Computed values

| crystal | system | theory | remark | distance between the closest pair of rhodium and iodine atoms [Å] |
|---|---|---|---|---|
| gaseous RhI4⁺ | triplet, rearranged, cation of: rhodium tetraiodide | ωB97X-D3(BJ) | a ground state's spin is unsure | 2.558 |